Calculated properties

1. ZrNb3C3 in R3m, at 3 GPa: r2SCAN meta-GGA (remark: doubtful: the average over energy may be far from the value at the Fermi level itself, and can even change the other way) DOS near EF (about ±0.2 eV) 0.632 states/eV per atom
2. CuZnIn2 in P63/mmc, on the lattice of IrZnIn2: r2SCAN meta-GGA (remark: doubtful) DOS near EF (about ±0.2 eV) 0.276 states/eV per atom
3. trigonal HfCu2As2 in P-3m1: DFT-LDA DOS near EF (about ±0.2 eV) 0.157 states/eV per atom
4. Pt2RhZn in Pmm2: r2SCAN meta-GGA DOS near EF (about ±0.2 eV) 1.181 states/eV per atom, mean carrier speed at the Fermi energy 2.669 10⁵ m/s, ħω_p (directional average) 4.932 eV, directionally averaged resistivity–mean free path product 7.684 10⁻¹⁶ Ω m²